Simulation summary

formula; space group; case; method; calculated smallest direct gap [eV]
BaSrZr2O6; #121; -; B3LYP; 5.504
Cu2MgCl4; #121; -; DFT-HSE06; 3.426
SiI3At; #31; under an applied pressure of 2 GPa; revTPSS; 1.900
ordered Hf0.25Zr0.75S2; #12; +3.6% shear, axes [010] and [100]; rev-vdW-DF2; 0.831